| formula | symmetry | functional | remark | formation energy referenced to the P$\bar{6}$2c phases of ScAuAl and ScAgAl [meV per atom] |
|---|---|---|---|---|
| Sc3AgAu2Al3 | P31c | HSE | doubtful | -1.551 |